{"compound": "ReMo11Al8N24", "space_group": "Amm2", "method": "PBEsol", "formation energy per atom [eV per atom]": -0.93}
{"compound": "ZrSi2-type HfGe2", "system": "face: (0 1 0), rich: Ge", "method": "r2SCAN", "surface energy of the most stable (010) termination in the Ge-rich limit [J/m2]": 1.06, "work function of the most stable (010) termination in the Ge-rich limit [eV]": 5.16}